Computed values

Crystal & Symmetry & Case & Theory & Remark & Result \\
\hline
ordered PtGe0.125Si0.875 & Pm & (001) plane strained biaxially by +1.2% & GGA-PBE & - & a-axis lattice constant 6.096 angstrom; lattice constant b 3.680 angstrom; lattice constant c 11.25 angstrom; mass per unit volume 12.04 g/cc; mean nearest-neighbour distance 2.440 angstrom; shortest bond length from Si to its first coordination sphere 2.420 angstrom \\
FePSe3 & R-3 & - & GGA-PBEsol & doubtful & density of states within about 0.2 eV of the Fermi energy 0.552 states/eV per atom \\